Computed values

[GGA-PBEsol] Zr2AuAg in I4/mmm: elastic constant C13 = 122.5 GPa, elastic constant C33 = 195.4 GPa, elastic constant C44 = 77.02 GPa, Poisson's ratio (Hill average) = 0.369, longitudinal speed of sound in a polycrystal = 4.088 km/s, transverse speed of sound in a polycrystal = 1.861 km/s
[LDA] Te2As2S in R-3m: elastic constant C13 = 22.62 GPa, elastic constant C33 = 42.95 GPa, elastic constant C44 = 19.01 GPa, Poisson's ratio (Hill average) = 0.238
[GGA-PBEsol] MgCrF6 in P312: elastic constant C13 = 40.08 GPa, elastic constant C33 = 128.4 GPa, elastic constant C44 = 49.71 GPa, largest spin moment on one atom = 1.712 μB, Poisson's ratio (Hill average) = 0.240, longitudinal speed of sound in a polycrystal = 5.591 km/s
[GGA-PBEsol] Cd2SnSiP4 in I-4: elastic constant C13 = 58.95 GPa, elastic constant C33 = 97.34 GPa, elastic constant C44 = 46.23 GPa, Poisson's ratio (Hill average) = 0.297, longitudinal speed of sound in a polycrystal = 5.138 km/s, transverse speed of sound in a polycrystal = 2.763 km/s
[rVV10] Sc2Se3 (scandium(III) selenide) in R-3m: elastic constant C13 = 15.34 GPa, elastic constant C33 = 50.40 GPa, elastic constant C44 = 10.76 GPa, Poisson's ratio (Hill average) = 0.268
[r²SCAN] NbV4Fe5 in P4/mmm (remark: doubtful): elastic constant C13 = 75.28 GPa, elastic constant C33 = 221.1 GPa, elastic constant C44 = 86.38 GPa, largest spin moment on one atom = 2.493 μB, Poisson's ratio (Hill average) = 0.226, longitudinal speed of sound in a polycrystal = 5.631 km/s
[GGA-PBEsol] Li6NCl3 in P-3m1: elastic constant C13 = 17.20 GPa, elastic constant C33 = 71.82 GPa, elastic constant C44 = 25.27 GPa, Poisson's ratio (Hill average) = 0.211, longitudinal speed of sound in a polycrystal = 6.283 km/s, transverse speed of sound in a polycrystal = 3.800 km/s
[GGA-PBEsol] MnCo4Al5 in P4/mmm: elastic constant C13 = 131.2 GPa, elastic constant C33 = 257.6 GPa, elastic constant C44 = 151.7 GPa, largest spin moment on one atom = 1.950 μB, Poisson's ratio (Hill average) = 0.237, longitudinal speed of sound in a polycrystal = 7.387 km/s
[GGA-PBEsol] CoAg in P-3m1: elastic constant C13 = 94.56 GPa, elastic constant C33 = 247.9 GPa, elastic constant C44 = 43.05 GPa, largest spin moment on one atom = 1.787 μB, Poisson's ratio (Hill average) = 0.339
[GGA-PBEsol] Fe2CoNi4 in I4/mmm: elastic constant C13 = 171.2 GPa, elastic constant C33 = 301.1 GPa, elastic constant C44 = 137.6 GPa, Poisson's ratio (Hill average) = 0.300, longitudinal speed of sound in a polycrystal = 6.087 km/s, transverse speed of sound in a polycrystal = 3.255 km/s
[GGA-PBEsol] TaMn5Al4 in P4/mmm: elastic constant C13 = 131.8 GPa, elastic constant C33 = 245.3 GPa, elastic constant C44 = 99.65 GPa, largest spin moment on one atom = 2.055 μB, Poisson's ratio (Hill average) = 0.314, longitudinal speed of sound in a polycrystal = 6.124 km/s
[GGA-PBEsol] CdZn4Se4Te in I-4m2: elastic constant C13 = 48.97 GPa, elastic constant C33 = 78.55 GPa, elastic constant C44 = 33.00 GPa, Poisson's ratio (Hill average) = 0.319, longitudinal speed of sound in a polycrystal = 4.065 km/s, transverse speed of sound in a polycrystal = 2.095 km/s
[rVV10] SbAt3 in R-3: elastic constant C13 = 11.15 GPa, elastic constant C33 = 26.20 GPa, elastic constant C44 = 7.90 GPa, Poisson's ratio (Hill average) = 0.294
[GGA-PBEsol] LaRu in P6_3/mmc: elastic constant C13 = 66.86 GPa, elastic constant C33 = 212.3 GPa, elastic constant C44 = 17.69 GPa, Poisson's ratio (Hill average) = 0.385, longitudinal speed of sound in a polycrystal = 3.908 km/s, transverse speed of sound in a polycrystal = 1.690 km/s
[r²SCAN] CrMn2Pt in P4/mmm (remark: doubtful): elastic constant C13 = 106.2 GPa, elastic constant C33 = 214.3 GPa, elastic constant C44 = 109.0 GPa, largest spin moment on one atom = 3.803 μB, Poisson's ratio (Hill average) = 0.241
[GFN1-xTB (tight binding)] B5N4P in I-4m2: elastic constant C13 = 169.9 GPa, elastic constant C33 = 612.6 GPa, elastic constant C44 = 314.1 GPa, Poisson's ratio (Hill average) = 0.165, Vickers hardness (empirical estimate) = 41.14 GPa
[GGA-PBEsol] Mg3Zn3S4Se2 in P3m1: elastic constant C13 = 41.43 GPa, elastic constant C33 = 109.3 GPa, elastic constant C44 = 15.68 GPa, Poisson's ratio (Hill average) = 0.348
[GGA-PBEsol] LiNbO3-type magnesium titanate in R3c: elastic constant C13 = 97.77 GPa, elastic constant C33 = 265.2 GPa, elastic constant C44 = 73.33 GPa, Poisson's ratio (Hill average) = 0.289
[GGA-PBEsol] Na2ZrTeO6 in R-3: elastic constant C13 = 85.34 GPa, elastic constant C33 = 232.1 GPa, elastic constant C44 = 57.38 GPa, Poisson's ratio (Hill average) = 0.277, longitudinal speed of sound in a polycrystal = 6.867 km/s, transverse speed of sound in a polycrystal = 3.813 km/s
[LDA] BaCaZn in I4mm: elastic constant C13 = 20.73 GPa, elastic constant C33 = 36.36 GPa, elastic constant C44 = 17.93 GPa, Poisson's ratio (Hill average) = 0.263, longitudinal speed of sound in a polycrystal = 3.361 km/s, transverse speed of sound in a polycrystal = 1.907 km/s
[rVV10] HgGaTeI in P3m1: elastic constant C13 = 15.46 GPa, elastic constant C33 = 34.09 GPa, elastic constant C44 = 10.71 GPa, Poisson's ratio (Hill average) = 0.286
[GGA-PBEsol] CaScSe2 in P4/mmm: elastic constant C13 = 17.68 GPa, elastic constant C33 = 168.6 GPa, elastic constant C44 = 32.24 GPa, Poisson's ratio (Hill average) = 0.235, longitudinal speed of sound in a polycrystal = 5.279 km/s, transverse speed of sound in a polycrystal = 3.106 km/s
[GGA-PBEsol] FrRb2Br3 in P-3m1: elastic constant C13 = 10.94 GPa, elastic constant C33 = 18.29 GPa, elastic constant C44 = 10.47 GPa, Poisson's ratio (Hill average) = 0.294, longitudinal speed of sound in a polycrystal = 2.298 km/s, transverse speed of sound in a polycrystal = 1.241 km/s
[GGA-PBEsol] Sc2ZrCo3 in P4/mmm: elastic constant C13 = 82.08 GPa, elastic constant C33 = 210.6 GPa, elastic constant C44 = 53.40 GPa, largest spin moment on one atom = 0.596 μB, Poisson's ratio (Hill average) = 0.303, longitudinal speed of sound in a polycrystal = 5.628 km/s